crystal	symmetry	case	method	result
Tb5S7	C2/m	-	r²SCAN+rVV10, with independent particles	film's extinction coefficient k at 193 nm 1.82; film's refractive index n at 193 nm 2.31
Pd₂SnSe₃	P-3m1	-	r²SCAN+rVV10	magnetic moment 0.0 μB per atom
ζ-Ta₄C₃	-	-	isotropic Eliashberg theory in r²SCAN	superconducting temperature by isotropic Eliashberg theory 0.0 K
Li₂ZnGeO₄	Pc	(10-2)-oriented surface	r2SCAN	surface energy 1.1 J/m²